According to rVV10, NbTe2 (P-6m2) has an average DOS within approximately ±0.4 eV of the Fermi level of 0.814 states/eV per atom.
At the PBE0@PBE level, tetragonal zinc phosphide (+2.4% uniaxial strain along [001]) shows a calculated band gap of 1.82 eV. Measurements on unstrained Zn3P2 (P42/nmc) find a band gap of 1.5 eV.